DFT results

Task: estimate the HSE06 result for MnMoAs2 (Pmn21) (spins up-down-up-down).
Answer: magnetization M 0.00 μ_B/atom

Measurements on FeCo2Ga (Fm-3m) at ambient pressure find a saturation moment per atom of 1.29 μB.
Q: What does LDA give for FeCo2Ga (Fm-3m) (at 6 GPa)?
A: The magnetization M is 1.20 μ_B/atom.

Task: estimate the HSE06 result for trigonal TaOsAgO6 (P312, no. 149).
Answer: magnetization M 0.22 μ_B/atom

Task: estimate the rSCAN result for Ag2FeSnS4 (Fmm2).
Answer: magnetization M 0.00 μ_B/atom

Q: What does r2SCAN give for rhombohedral OsTlBr6 (R-3m, no. 166)?
A: The magnetization M is 0.00 μ_B/atom.

Q: What does rMS-RPBEl give for rhombohedral Fe3PtSi4 (R3, no. 146)?
A: The magnetization M is 0.25 μ_B/atom.

Q: What does HSE06 give for Ni5Al (P4/mmm) (remark: doubtful: the cell isn't fully relaxed)?
A: The magnetization M is 0.51 μ_B/atom.

Task: estimate the PBEsol result for tetragonal Fe6Co2PtNi (P4mm, no. 99).
Answer: magnetization M 2.05 μ_B/atom